r²SCAN run on Bi2GeO5 in Cmc21, No. 36 finished: shear modulus = 44.8 GPa, E = 110 GPa, Poisson's ratio σ = 0.23, ρ = 8.09 g/cm3, bulk modulus under hydrostatic loading = 66.0 GPa, universal anisotropy index A^U = 0.28